First-principles data

| formula | symmetry | system | functional | remark | result |
|---|---|---|---|---|---|
| barium aluminum niobate (Ba$_{2}$AlNbO$_{6}$) | #225 | +1% (111) biaxial strain | HSE06 hybrid DFT | doubtful: the result may have an error that comes from the set-up or the analysis | electron band mass 1.01 m0 |
| C$_{4}$NNb$_{5}$ | #166 | external pressure of 5 GPa | DFT (PBEsol) | - | electronic density of states near the Fermi level (within about 0.2 eV) 0.372 states/eV per atom |
| CrNi$_{2}$S$_{4}$ | #121 | - | rev-vdW-DF2 | - | electronic density of states near the Fermi level (within about 0.2 eV) 0.878 states/eV per atom |
| Ta$_{5}$W$_{3}$ | #123 | -0.8% strain applied along the [001] axis | EAM (force field) | - | volume 17 A^3/atom |
| lithium metaarsenite (LiAsO$_{2}$) | #129 | - | MACE-MPA-0+D3(BJ) (machine-learned potential) | without LO-TO splitting | highest-frequency Γ mode without LO–TO splitting 840 cm^-1 |
| Cs$_{2}$O$_{4}$ScY | #164 | - | HSE06 hybrid DFT | - | bulk modulus K 92 GPa |
| CoHfInTi | #99 | -1% strain applied along the [110] axis | r2SCAN meta-GGA | - | electronic density of states near the Fermi level (within about 0.2 eV) 0.796 states/eV per atom; mean carrier speed at the Fermi energy 2.657 10⁵ m/s; electron spin polarization in an energy window around E$_{F}$ 5.02 %; largest on-site spin moment 1.230 μ_B |
| TiMn2S6 | C2/m | - | rev-vdW-DF2 | - | electronic density of states near the Fermi level (within about 0.2 eV) 0.339 states/eV per atom; electron spin polarization in an energy window around E$_{F}$ -23.49 %; largest on-site spin moment 2.639 μ_B |
| C$_{3}$Ta$_{2}$W$_{2}$ | #12 | - | MACE-MPA-0 (machine-learned potential) | - | bulk modulus K 297 GPa |
| Ga$_{2}$TaZn | #123 | - | HSE06 hybrid DFT | - | computed bandgap 0.0 eV |
| Au$_{2}$BaS$_{3}$SeSi | #1 | in the unit cell of BaAg$_{2}$SiS$_{3}$Se | SCAN | - | computed minimum vertical band gap 0.878 eV |
| Ca$_{2}$SSb$_{2}$Sr$_{2}$ | #139 | - | rSCAN | - | formation energy from the elements -1.6 eV atom⁻¹ |
| Ca$_{2}$Sb$_{2}$Zn | #12 | - | MACE-MPA-0 (machine-learned potential) | - | volume 28 A^3/atom |
| AlLa$_{2}$O$_{6}$Sc | #187 | - | r2SCAN meta-GGA | - | electron band mass 0.59 m0 |
| As$_{10}$Te$_{3}$ | #166 | - | PET-MAD-S 1.6 (machine-learned potential) | doubtful: it includes the strain energy of another functional's geometry | formation energy from the elements 0.1 eV atom⁻¹ |
| Cd$_{2}$Mg$_{3}$Pd$_{4}$ | #164 | - | MACE-MPA-0 (machine-learned potential) | - | bulk modulus K 80 GPa |